We ran r²SCAN on V2IrB2 [Immm] and found that its formation energy is -0.65 eV per atom.